Simulation summary

- Si (space group Fd-3m), interstitial Ti at the perfect screw dislocation, Burgers vector 1/2⟨110⟩, line along ⟨110⟩, core structure: glide set, reconstructed with a double period, one defect per 15.4 Å of line: DFT (r2SCAN) shortest interatomic distance to Ti at the core in charge state +1 2.49 angstrom, net atomic charge of Ti at the dislocation core from Löwdin population analysis, charge state +1 0.69 e, Hirshfeld magnetic moment of Ti at the dislocation core in charge state +1 0.64 μB, core-centre distance of the minimum-energy site, charge +1 1.7 angstrom, excess Voronoi volume of its most stable site in the clean dislocation core, for charge state +1 2.9 %